Computed values

bare Ru(0001), reaction [C2H3O2]* + HfCl4 → Cl* + [C2H3O2]HfCl3* at a full inhibitor layer of acetic acid (bound by AcOH → C2H3O2* + ½ H2; 7.6 per nm²), 1.57 nm² cell | r2SCAN+rVV10 | Bader net atomic charge of the reacting Ru at the saddle point: 0.08 e | Bader net atomic charge of the reacting O at the saddle point: -1.24 e | Bader net atomic charge of the reacting Hf at the saddle point: 2.48 e | Bader net atomic charge of the reacting Cl at the saddle point: -0.58 e